Calculated properties

## Ti6Sn2C (Fm-3m)
DFT-r2SCAN results
interband ε2 (3 eV): 11
interband ε2 (5 eV): 9.1

## cubic Hf (hafnium metal) (No. 225)
DFT-r2SCAN results
electrons per atom (filled shells, Hf 5d): 3.0
band centre from the Fermi level (filled shells, Hf 5d): -1.54 eV